Simulation summary

formula, space group, system, method, reduction potential vs. Li [V], specific capacity for the first step of reduction by lithium [mAh/g]
nickel rhodium oxide (NiRh3O8), Pmmm, metal: Li, DFT (r2SCAN), 3.92, 32